At the r2SCAN with a full core hole level, an O atom (neighbours Ga at 1.83 Å (which has 4 O), Zn at 1.92 Å (4 O), Zn at 1.93 Å (4 O)) in amorphous InGaZnO4 (cooled at 3 K/ps) (defect-free, quenched sample 1, 1 eV broadening, energy scale calibrated to ZnO's measured peak) (remark: not checked against measurements; a learned potential made the glass) shows an O K-edge XANES peak height (absolute cross section, peak 1 of 2) of 1.20 Mb and a maximum cross-section σ_max of O K-edge absorption peak 2 of 2 of 0.38 Mb.